When tetragonal K2BaSb2O7 [No. 139] is calculated with r2SCAN meta-GGA, the ΔE_f is -1.97 eV atom⁻¹.

When orthorhombic TlCu2NbS4 [No. 40] is calculated with r2SCAN meta-GGA, the ΔE_f is -0.75 eV atom⁻¹.

When Ba2Sr3Sb3 [P63/mcm] is calculated with r2SCAN+rVV10, the ΔE_f is -1.22 eV atom⁻¹.

We ran r2SCAN meta-GGA on orthorhombic Mg4SnBiN [No. 63] and found that its ΔE_f is -0.38 eV atom⁻¹.

When orthorhombic Mg3Rh2Cu [No. 65] is calculated with r2SCAN meta-GGA, the ΔE_f is -0.40 eV atom⁻¹.

We ran r2SCAN meta-GGA on tetragonal Mg3Pd12Pt [No. 123] and found that its ΔE_f is -0.36 eV atom⁻¹.

We ran r2SCAN meta-GGA on monoclinic SrCa2Ga2 [No. 12] and found that its ΔE_f is -0.38 eV atom⁻¹.

We ran r2SCAN meta-GGA on orthorhombic CrFe [No. 67] and found that its ΔE_f is 0.19 eV atom⁻¹.

When BaMgZnV2O8 [Iba2] is calculated with r2SCAN meta-GGA, the ΔE_f is -2.73 eV atom⁻¹.

When monoclinic MgRuZn6 [No. 12] is calculated with r2SCAN meta-GGA, the ΔE_f is -0.10 eV atom⁻¹.

We ran r2SCAN meta-GGA on rhombohedral Sc2GeTe [No. 160] and found that its ΔE_f is -1.11 eV atom⁻¹.

We ran r2SCAN meta-GGA on rhombohedral SrCa2La [No. 166] and found that its ΔE_f is 0.06 eV atom⁻¹.